MgLi2 (#63) by rSCAN → density of states within about 0.4 eV of the Fermi energy 0.461 states/eV per atom
A15 Ti3Ir (Pm-3n) by WC → density of states within about 0.4 eV of the Fermi energy 1.271 states/eV per atom
IrPtSi2 (P21/m) by GGA-PBE → density of states within about 0.4 eV of the Fermi energy 0.162 states/eV per atom
ReMo2NbS8 (#25) by LDA+SOC → density of states within about 0.4 eV of the Fermi energy 0.398 states/eV per atom